- (110) surface of silicon with every outermost atom terminated by a single hydrogen atom, etch step (*Si)(*SiH)2SiH + HF(g) → (*Si)(*SiH)SiHF + *SiH2 (HF breaking the Si-Si chain bond), computational cell spanning 1.25 nm² in the surface plane: HSE06-D3(BJ)//r²SCAN+rVV10 with a ωB97M-V cluster correction (remark: r2SCAN+rVV10 missed its lab check on barriers) E_act (adsorbed reactants → TS) 2.11 eV, E(TS) − E(separated reactants) 1.98 eV, activation energy of the reverse reaction 2.29 eV
- OH-covered SiO2 (101) surface (α-cristobalite model) with 4.9 (Si-O)3Si-OH groups per nm², etch step (*O)2SiF2 + HF(g) + H2O(g) → (*O)SiF3 + *OH + H2O(g) (HF breaking the Si-O back bond, with H2O as the proton's relay; once the site has reacted with 1 HF), simulation cell with a 1.63 nm² cross-section parallel to the surface: HSE06-D3(BJ)//r²SCAN+rVV10 (remark: r2SCAN+rVV10 missed its lab check on barriers; the saddle may be that of another motion) E(TS) − E(adsorbed state) 0.88 eV, energy of the transition state relative to the isolated reactants -0.35 eV, reverse reaction barrier with the products still adsorbed 0.54 eV, effective barrier including desorption, defined as the largest rise from any state to a later state 0.96 eV
- H-covered Si0.5Ge0.5(001)-2×1, strained to the lattice of Si (−2.0%), reaction Si2H6(g) + H* → SiH3* + SiH4(g) (exchange with a surface group; the molecule's Si atom gives one of its own H atoms to the leaving group, and takes the surface's) at a surface Si atom, 2.36 nm² cell: ωB97M-V//r²SCAN+rVV10 (remark: not checked against measurements; one random arrangement of the alloy) barrier height referenced to the adsorbed state 1.91 eV, apparent activation energy (TS relative to the separated reactants) 1.41 eV, reverse activation barrier measured from the adsorbed final state 1.95 eV, energetic span of the reaction path, desorption included (largest rise from any state to a later one) 1.91 eV
- β-Si3N4(0001) with 6.0 OH and 6.0 NH per nm², carrying the product of O-H* + MoO2(acac)2 → O-MoO2(acac)* + Hacac, reaction MoO2(acac)* + H2 → MoHO2* + Hacac, cell footprint 1.50 nm²: HSE06-D3(BJ)//r²SCAN+rVV10 (remark: not checked against measurements; the slab has a lower form) surface reaction barrier starting from the adsorbed state 1.21 eV, apparent barrier (transition state vs. separated reactants) 1.15 eV, reaction energy with the products still adsorbed, referenced to the separated reactants 0.73 eV, ΔE_rxn (separated reactants → separated products) 1.60 eV, reaction energy for desorption of the gaseous product 0.86 eV
- amorphous Si2N2O substrate exposing 1.7 NH2, 3.4 OH and 3.4 NH sites per square nanometer, reaction N-H* + BCl3 → N-BCl2* + HCl, cell footprint 1.18 nm²: HSE06-D3(BJ)//r²SCAN+rVV10 (remark: r2SCAN+rVV10 missed its lab check on barriers; includes a surface proton's move; its edge-sharing tetrahedra may be unusually reactive; one patch of a glass that a learned potential made; the slab has a lower form) surface reaction barrier starting from the adsorbed state 0.77 eV
- hydroxylated monoclinic HfO2(-111) surface with terminal and bridging OH densities of 2.3 and 2.3 nm⁻², respectively, reaction O-H* + Ru(EtCp)(dmpd) → O-Ru(EtCp)* + Hdmpd (first ligand exchange; dmpd = 2,4-dimethylpentadienyl), cell cross-section 1.31 nm² parallel to the surface: r²SCAN+rVV10 (remark: this method missed its lab check on barriers; the saddle may be that of another motion) barrier height referenced to the adsorbed state 1.34 eV, apparent activation energy (TS relative to the separated reactants) 0.23 eV, reverse activation barrier measured from the adsorbed final state 0.78 eV, energetic span of the reaction path, desorption included (largest rise from any state to a later one) 2.34 eV
- hydroxyl-covered α-Al2O3(0001) surface bearing 15.3 bridging OH groups nm⁻², reaction O-H* + Hf(MeCp)2Me(OMe) → O-Hf(MeCp)2(OMe)* + CH4 (first ligand exchange), cell cross-section 1.37 nm² parallel to the surface: r²SCAN+rVV10 (remark: this method missed its lab check on barriers) barrier height referenced to the adsorbed state 1.79 eV, apparent activation energy (TS relative to the separated reactants) 0.81 eV, reverse activation barrier measured from the adsorbed final state 2.26 eV, energetic span of the reaction path, desorption included (largest rise from any state to a later one) 1.79 eV